Simulation summary

1. OH-terminated amorphous Al2O3 (7.2 OH nm⁻²), reaction WF6 → WF5* + F* at a full inhibitor layer of (dimethylamino)trimethylsilane (bound by SiMe3(NMe2) + H* → SiC3H9* + C2H7N; 2.7 per nm²), 10 Pa gas pressure, 1.11 nm² cell: transition-state theory on HSE06-D3(BJ)//r²SCAN+rVV10 (remark: not checked against measurements; one patch of a glass that a learned potential made; the product can fall back, so it assumes a further step that takes 1 s; the slab has a lower form; with estimated vibrations) log₁₀ of the net reaction rate per surface site (s⁻¹) at 250 °C, side reactions ignored -22.3, log₁₀ of the net reaction rate per surface site (s⁻¹) at 400 °C, side reactions ignored -20.3, log₁₀ of the net reaction rate per surface site (s⁻¹) at 550 °C, side reactions ignored -19.0
2. bare Ru(0001), reaction [C2H3O2]* + HfCp2Me2 → Me* + [C2H3O2]Hf(C5H5)2Me* (HfCp2Me2 = bis(cyclopentadienyl)dimethylhafnium) at a full inhibitor layer of acetic acid (bound by AcOH → C2H3O2* + ½ H2; 7.6 per nm²), 1.57 nm² cell, gas at 10 Pa: transition-state theory on r²SCAN+rVV10 (remark: not checked against measurements; from a constrained structure, not a true saddle; the final products' energy is unknown; with estimated vibrations) log₁₀ of the net reaction rate per surface site (s⁻¹) at 150 °C, side reactions ignored -51.3, log₁₀ of the net reaction rate per surface site (s⁻¹) at 250 °C, side reactions ignored -42.2, log₁₀ of the net reaction rate per surface site (s⁻¹) at 350 °C, side reactions ignored -35.9
3. amorphous HfO2 with 6.7 OH per nm², reaction O-H* + Hf(NEtMe)4 → O-Hf(NEtMe)3* + HNEtMe (Hf(NEtMe)4 = tetrakis(ethylmethylamido)hafnium) at a full inhibitor layer of aniline (bound by aniline + OH* → C6H6N* + H2O; 4.2 per nm²), less one molecule per cell,, 1.19 nm² cell, gas at 10 Pa: transition-state theory on r²SCAN+rVV10 (remark: not checked against measurements; a surface atom is drawn up, over an unknown barrier; an unconfirmed saddle; crowded by its periodic images; one patch of a glass that a learned potential made; with estimated vibrations) log₁₀ of the net reaction rate per surface site (s⁻¹) at 150 °C, side reactions ignored -8.5, log₁₀ of the net reaction rate per surface site (s⁻¹) at 250 °C, side reactions ignored -7.7, log₁₀ of the net reaction rate per surface site (s⁻¹) at 350 °C, side reactions ignored -7.2
4. SiO2 (amorphous, dried, strained exposed Si, 1.4 free OH/nm²), reaction C6H6N* + H2 → aniline + H* at a full inhibitor layer of aniline (bound by aniline → C6H6N* + H*; 1.4 per nm²), 10 Pa gas pressure, 1.45 nm² cell: transition-state theory on optB88-vdW//r²SCAN+rVV10 (remark: r2SCAN+rVV10 missed its lab check on layers' densities and losses; a higher saddle may lie on the way; a lower path may exist; one patch of a glass that a learned potential made; the slab has a lower form) log₁₀ of the net reaction rate per surface site (s⁻¹) at 150 °C, side reactions ignored -25.1, log₁₀ of the net reaction rate per surface site (s⁻¹) at 250 °C, side reactions ignored -19.7, log₁₀ of the net reaction rate per surface site (s⁻¹) at 350 °C, side reactions ignored -16.1, log₁₀ of the net reaction rate per surface site (s⁻¹) at 450 °C, side reactions ignored -13.5
5. bare TiN(100), reaction [C3H7O]* + Ru(tmm)(CO)3 → [C3H7O]Ru(tmm)(CO)2* + CO (Ru(tmm)(CO)3 = tricarbonyl(trimethylenemethane)ruthenium) at a full inhibitor layer of isopropanol (bound by iPrOH → C3H7O* + ½ H2; 5.0 per nm²), 1.78 nm² cell, gas at 10 Pa: transition-state theory on rev-vdW-DF2//r²SCAN+rVV10 (remark: not checked against measurements; from a constrained structure, not a true saddle; its electronic state is in doubt; the final products' energy is unknown; with estimated vibrations) log₁₀ of the net reaction rate per surface site (s⁻¹) at 150 °C, side reactions ignored -72.0, log₁₀ of the net reaction rate per surface site (s⁻¹) at 250 °C, side reactions ignored -58.7, log₁₀ of the net reaction rate per surface site (s⁻¹) at 350 °C, side reactions ignored -49.7
6. bare W(110), reaction MoCl5 → MoCl4* + Cl* at a full inhibitor layer of phenylphosphonic acid (bound by PhPO3H2 → PC6H6O3* + ½ H2; 2.0 per nm²), less one molecule per cell,, 1.48 nm² cell, gas at 10 Pa: transition-state theory on optB88-vdW//r²SCAN+rVV10 (remark: not checked against measurements; from a constrained structure, not a true saddle; other bonds change too; the product can fall back, so it assumes a further step that takes 1 s; with estimated vibrations) log₁₀ of the net reaction rate per surface site (s⁻¹) at 250 °C, side reactions ignored 3.3, log₁₀ of the net reaction rate per surface site (s⁻¹) at 400 °C, side reactions ignored 2.8, log₁₀ of the net reaction rate per surface site (s⁻¹) at 550 °C, side reactions ignored 2.5
7. pristine Cu(111), reaction [C6H6N]* + CoCp(CO)2 → C5H5* + [C6H6N]Co(CO)2 (CoCp(CO)2 = dicarbonyl(cyclopentadienyl)cobalt) at a full inhibitor layer of aniline (bound by aniline → C6H6N* + ½ H2; 5.4 per nm²), 10 Pa gas pressure, 1.48 nm² cell: transition-state theory on r²SCAN+rVV10 (remark: not checked against measurements; from a constrained structure, not a true saddle; the final products' energy is unknown; the top may be a constrained point on the way into the layer; with estimated vibrations) log₁₀ of the net reaction rate per surface site (s⁻¹) at 150 °C, side reactions ignored -73.0, log₁₀ of the net reaction rate per surface site (s⁻¹) at 250 °C, side reactions ignored -59.2, log₁₀ of the net reaction rate per surface site (s⁻¹) at 350 °C, side reactions ignored -49.9
8. a-Si3N4 with 4.3 NH2/nm² and 4.3 NH/nm², reaction [C6H5O]* + Ru(EtCp)2 → EtCp* + [C6H5O]Ru(EtCp) (Ru(EtCp)2 = bis(ethylcyclopentadienyl)ruthenium) at a full inhibitor layer of phenol (bound by phenol → C6H5O* + H*; 1.7 per nm²), less one molecule per cell,, 10 Pa gas pressure, 1.16 nm² cell: transition-state theory on HSE06-D3(BJ)//r²SCAN+rVV10 (remark: not checked against measurements; from a constrained structure, not a true saddle; its edge-sharing tetrahedra may be unusually reactive; one patch of a glass that a learned potential made; the final products' energy is unknown; the slab has a lower form; with estimated vibrations) log₁₀ of the net reaction rate per surface site (s⁻¹) at 150 °C, side reactions ignored -55.9, log₁₀ of the net reaction rate per surface site (s⁻¹) at 250 °C, side reactions ignored -44.8, log₁₀ of the net reaction rate per surface site (s⁻¹) at 350 °C, side reactions ignored -37.8